Computed values

Sm3Re2O9 (space group P-1) / DFT-r2SCAN / electron effective mass: 2.50 m0
hexagonal barium magnesium copper phosphide Ba$_2$Mg$_2$CuP$_3$ (space group #194) / DFT-r2SCAN / electron effective mass: 0.87 m0
Sr3MgGe2 (space group Ibam) / DFT-r2SCAN / electron effective mass: 0.38 m0
monoclinic C$_4$F$_9$O$_3$RbS (space group #14) / r2SCAN+rVV10 / electron effective mass: 5.20 m0